Calculated properties

## CuFeInO4 in P2_1/m
r²SCAN+U results
magnetization M: 0.0 μB per atom